- tetragonal TiRb2BrCl5 (I4mm, No. 107): DFT-PBEsol VRH shear modulus G 7.30 GPa, E_Hill 18.67 GPa, ω_max(Γ) of the simulation cell 333.3 1/cm, alloy formation enthalpy from the Fm-3m parent compounds Rb2TiBr6 and Rb2TiCl6 1.991 meV/atom, Poisson's ratio (Voigt–Reuss–Hill average) 0.279, aggregate compressional wave velocity V_P 2.734 km/s
- orthorhombic FeMnMo2V4 (Pmm2, No. 25): DFT-PBEsol VRH shear modulus G 102.8 GPa, E_Hill 271.0 GPa, ω_max(Γ) of the simulation cell 321.9 1/cm, alloy formation enthalpy from the Pmma parent compounds V2MoMn and V2MoFe -3.745 meV/atom, Poisson's ratio (Voigt–Reuss–Hill average) 0.318, aggregate compressional wave velocity V_P 6.832 km/s
- orthorhombic Pt5Co4Fe (Pmmm, No. 47): EAM (force field) VRH shear modulus G 64.58 GPa, E_Hill 177.3 GPa, Poisson's ratio (Voigt–Reuss–Hill average) 0.372, aggregate compressional wave velocity V_P 4.407 km/s, shear sound speed (polycrystalline) 1.988 km/s, elastic-constant Debye temperature T_D 284.8 K
- hexagonal Sn2Al3PtCa3 (P-62m, No. 189): PET-MAD-S 1.6 (machine-learned potential) VRH shear modulus G 41.18 GPa, E_Hill 101.2 GPa, stiffness matrix element C11 100.8 GPa, stiffness matrix element C12 31.69 GPa, stiffness matrix element C13 45.34 GPa, stiffness matrix element C33 116.8 GPa